We ran r2SCAN on GaPt₄Mg₃ [No. 146] and found that its rigidity modulus is 23 GPa and its Young modulus is 66 GPa.
We ran r2SCAN on CdNi₆Sb [No. 225] and found that its formation energy per atom is 0.0 eV atom⁻¹.
We ran r2SCAN on Y₆B [No. 148] (spin polarisation off) and found that its formation energy per atom is 0.0 eV atom⁻¹.
We ran HSE06 on TeSeO₄ [No. 46] and found that its formation energy per atom is -0.8 eV atom⁻¹.
We ran r²SCAN (on a learned potential's structures, which DFT didn't relax again where its forces were small, with any size correction from that potential's own relaxations) on Al₅La₃O₁₂ [No. 230] (ion: O, by: vacancy, directions: 3) and found that its 3D O vacancy migration barrier is 1.51 eV.
When the (301) surface plane of lead nickel vanadate (PbNi₂V₂O₈) [No. 110] is calculated with r²SCAN+U, the E_surf is 1.0 J m⁻².
We ran r²SCAN+U on MoWMg₂O₆ [No. 1] and found that its maximum local magnetic moment is 1.72 μ_B, its magnetization is 0.00 T and its energy by which FM order is favored over the best competing order is -27 meV per magnetic atom.
When the (110) surface plane of InCoSc₂ [No. 123] is calculated with r2SCAN (remark: on (110), O next to Sc, H to Co), the r²SCAN barrier height ΔE‡ for dissociating adsorbed H₂O is 0.20 eV and the r2SCAN saddle-point energy for H₂O dissociation is -0.664 eV.